DFT results

Calculations on Mg on Sc's site in cubic Sc2O3 [Ia-3] (charge -1, on the Sc site with 6 O at 2.12 Å) with DFT (r2SCAN) (remark: such values missed their lab check, which had only other elements) yield an initial-state chemical shift of the Sc 2p binding energy with respect to the defect-free host, averaged over 6 atoms located 3.2 Å from the center of the defect of -0.32 eV and an initial-state chemical shift of the Sc 2p binding energy with respect to the defect-free host, averaged over 3 atoms located 3.7 Å from the center of the defect of -0.26 eV.